{"formula": "NaICl2", "sg": "C2/c, #15", "xc": "HSE06", "calculated band gap [eV]": 2.78}
{"formula": "ordered WSi0.5Ge0.5", "sg": "P2/m, #10", "xc": "WC", "density of states within about 0.2 eV of the Fermi level [states/eV per atom]": 0.653, "mean Fermi velocity [10⁵ m/s]": 6.685}
{"formula": "TiZnAl", "sg": "P-6m2, #187", "case": "same cell size and shape as TiZnGa", "xc": "MS2", "density of states within about 0.2 eV of the Fermi level [states/eV per atom]": 0.422, "mean Fermi velocity [10⁵ m/s]": 3.769}
{"formula": "Sr4SbPBr2", "sg": "I-4m2", "xc": "PBEsol", "remark": "doubtful", "mean electronic relative permittivity": 6.648, "long-wavelength refractive index (mean over directions)": 2.578}
{"formula": "K2TlVSe4", "sg": "I-42m, #121", "case": "at 1.5 GPa", "xc": "RS-DDH", "calculated smallest direct gap [eV]": 2.329}
{"formula": "La3GeSeS", "sg": "C2, #5", "xc": "r2SCAN", "density of states within about 0.4 eV of the Fermi level [states/eV per atom]": 0.350, "highest zone-centre vibration of the computed cell [cm⁻¹]": 216.9, "energy of mixing from La3GeSe2 and La3GeS2 in the Immm structure [meV/atom]": 4.379}
{"formula": "B2Cl3I3", "sg": "P-6", "xc": "optPBE-vdW", "calculated band gap [eV]": 2.57}
{"formula": "Au2HgTe2", "sg": "Pmmn, #59", "xc": "PBEsol", "formation energy [eV/atom]": 0.00}
{"formula": "Ruddlesden–Popper K2SrTa2O7", "xc": "r2SCAN", "remark": "without LO-TO splitting", "highest zone-center phonon frequency [cm-1]": 810}
{"formula": "InAl5P4As2", "sg": "P3m1, #156", "xc": "HSE06", "remark": "doubtful: it includes the strain energy of another functional's geometry", "formation energy [eV/atom]": -0.61}
{"formula": "SrNi2As2", "sg": "I4/mmm, #139", "case": "(100) in-plane biaxial strain of -1.5%", "xc": "HSE12s", "lowest optical phonon at the zone centre (negative if imaginary) [cm⁻¹]": 46.95}
{"formula": "MnPtNi2", "sg": "C2/m, #12", "xc": "HSE06", "calculated band gap [eV]": 0.00}